Computed values

With GGA-PBE, we obtain for Al3Sc3Y2N8 (Pmm2, #25) a D_calc of 4.622 g/cm3, a mean NN distance of 2.163 Å, an a-axis length of 3.128 Å, a lattice constant b of 4.610 Å, a c of 12.60 Å and an average bond length from Al to its 6 closest atoms of 2.195 Å. With GGA-PBE, we obtain for Sn3MgGe2Si2N8 (P1, #1) a D_calc of 5.432 g/cm3, a mean NN distance of 1.899 Å, an a-axis length of 5.160 Å, a lattice constant b of 5.571 Å, a c of 7.398 Å and an average bond length from Mg to its 4 closest atoms of 2.292 Å. With GGA-PBEsol, we obtain for WTiNbVO8 (Pm) a D_calc of 6.463 g/cm3, a mean NN distance of 1.935 Å, an a-axis length of 4.734 Å, a lattice constant b of 2.884 Å, a c of 9.477 Å and a ∠(a, c) of the conventional cell of 90.48 degrees. Calculations on Ge4Te3Se (R3m, #160) with GGA-PBEsol yield a D_calc of 6.163 g/cm3, a mean NN distance of 2.729 Å, an a-axis length of 8.225 Å, a c of 10.38 Å, an average bond length from Te to its 6 closest atoms of 2.950 Å and an average bond length from Se to its 6 closest atoms of 2.943 Å. Calculations on Pb3ZrSn2O9 (Amm2) with r²SCAN yield a D_calc of 8.575 g/cm3, a mean NN distance of 2.108 Å, an a-axis length of 4.117 Å, a lattice constant b of 17.46 Å, a c of 5.897 Å and an average bond length from Sn to its 5 closest atoms of 2.053 Å. With GGA-PBEsol, we obtain for C2Si3 (Cm, #8) a D_calc of 3.072 g/cm3, a mean NN distance of 1.817 Å, an a-axis length of 10.43 Å, a lattice constant b of 2.740 Å, a c of 9.225 Å and a ∠(a, c) of the conventional cell of 117.3 degrees. With GGA-PBEsol, we obtain for YCdO2Br (P21/m, #11) a D_calc of 4.988 g/cm3, a mean NN distance of 2.286 Å, an a-axis length of 6.392 Å, a lattice constant b of 4.129 Å, a c of 7.902 Å and a ∠(a, c) of the conventional cell of 90.75 degrees. With GGA-PBEsol, we obtain for Ti3ZrO8 (I-42m, #121) a D_calc of 4.962 g/cm3, a mean NN distance of 1.895 Å, an a-axis length of 4.840 Å, a c of 10.37 Å, an average bond length from Zr to its 4 closest atoms of 2.071 Å and an average bond length from Ti to its 4 closest atoms of 1.890 Å. Calculations on InScSiGeO7 (P1, #1) with GGA-PBE yield a D_calc of 4.456 g/cm3, a mean NN distance of 1.769 Å, an a-axis length of 4.872 Å, a lattice constant b of 5.505 Å, a c of 5.509 Å and an average bond length from Si to its 4 closest atoms of 1.650 Å. Calculations on Ir2PtAl4 (C2/m) with GGA-PBE yield a D_calc of 9.287 g/cm3, a mean NN distance of 2.521 Å, an a-axis length of 12.15 Å, a lattice constant b of 4.088 Å, a c of 5.085 Å and a ∠(a, c) of the conventional cell of 103.2 degrees. With GGA-PBEsol, we obtain for AlScGaInO6 (Cm, #8) a D_calc of 4.956 g/cm3, a mean NN distance of 1.867 Å, an a-axis length of 12.85 Å, a lattice constant b of 3.169 Å, a c of 5.928 Å and a ∠(a, c) of the conventional cell of 101.9 degrees. Calculations on Zn4S3Te (Amm2) with GGA-PBEsol yield a D_calc of 4.729 g/cm3, a mean NN distance of 2.360 Å, an a-axis length of 3.924 Å, a lattice constant b of 7.848 Å, a c of 11.07 Å and an average bond length from S to its 4 closest atoms of 2.359 Å. Calculations on RbK3SeS4 (R3m, #160) with GGA-PBE yield a D_calc of 2.327 g/cm3, a mean NN distance of 2.782 Å, an a-axis length of 9.447 Å, a c of 11.35 Å, an average bond length from Rb to its 7 closest atoms of 3.405 Å and an average bond length from K to its 7 closest atoms of 3.351 Å. Calculations on WHfLiNaO6 (R3, #146) with GGA-PBE yield a D_calc of 6.846 g/cm3, a mean NN distance of 2.004 Å, an a-axis length of 5.448 Å, a c of 13.82 Å, an average bond length from Li to its 3 closest atoms of 2.182 Å and an average bond length from Na to its 3 closest atoms of 2.317 Å. With GGA-PBE, we obtain for Sn8AuPd (C222, #21) a D_calc of 8.151 g/cm3, a mean NN distance of 2.841 Å, an a-axis length of 6.625 Å, a lattice constant b of 11.78 Å, a c of 6.542 Å and an average bond length from Au to its 8 closest atoms of 2.919 Å. With GGA-PBEsol, we obtain for ZrSi3O8 (P2/m) a D_calc of 4.653 g/cm3, a mean NN distance of 1.819 Å, an a-axis length of 4.340 Å, a lattice constant b of 2.815 Å, a c of 8.865 Å and a ∠(a, c) of the conventional cell of 90.14 degrees. Calculations on Al2B3As4P (Cm, #8) with GGA-PBEsol yield a D_calc of 4.199 g/cm3, a mean NN distance of 2.126 Å, an a-axis length of 12.04 Å, a lattice constant b of 3.547 Å, a c of 8.856 Å and a ∠(a, c) of the conventional cell of 119.3 degrees. Calculations on AlIn4B3Sb4As4 (Imm2, #44) with GGA-PBE yield a D_calc of 5.391 g/cm3, a mean NN distance of 2.379 Å, an a-axis length of 8.027 Å, a lattice constant b of 8.251 Å, a c of 12.14 Å and an average bond length from Al to its 4 closest atoms of 2.568 Å. Calculations on SnHf2SiO8 (Pm, #6) with GGA-PBEsol yield a D_calc of 7.791 g/cm3, a mean NN distance of 1.947 Å, an a-axis length of 4.636 Å, a lattice constant b of 3.106 Å, a c of 9.352 Å and a ∠(a, c) of the conventional cell of 91.15 degrees. With GGA-PBEsol, we obtain for Zr4CN3 (Pm-3m) a D_calc of 7.233 g/cm3, a mean NN distance of 2.291 Å, an a-axis length of 4.582 Å, an average bond length from N to its 6 closest atoms of 2.291 Å and an average bond length from C to its 6 closest atoms of 2.291 Å. Calculations on In4AsSb2P (Pm, #6) with GGA-PBE yield a D_calc of 5.218 g/cm3, a mean NN distance of 2.683 Å, an a-axis length of 7.762 Å, a lattice constant b of 4.505 Å, a c of 7.791 Å and a ∠(a, c) of the conventional cell of 109.1 degrees. With GGA-PBEsol, we obtain for TiNbSrBaO6 (P4/nmm, #129) a D_calc of 6.019 g/cm3, a mean NN distance of 2.143 Å, an a-axis length of 5.648 Å, a c of 7.986 Å and an average bond length from Nb to its 6 closest atoms of 2.000 Å. With GGA-PBEsol, we obtain for SnRbCsCl6 (F-43m, #216) a D_calc of 3.416 g/cm3, a mean NN distance of 2.708 Å, an a-axis length of 10.22 Å, an average bond length from Cs to its 12 closest atoms of 3.617 Å and an average bond length from Rb to its 12 closest atoms of 3.617 Å. With r²SCAN+D3(BJ), we obtain for W3MoS4TeSe3 (Pm) a D_calc of 7.973 g/cm3, a mean NN distance of 2.463 Å, an a-axis length of 5.639 Å, a lattice constant b of 3.260 Å, a c of 12.92 Å and a ∠(a, c) of the conventional cell of 90.62 degrees.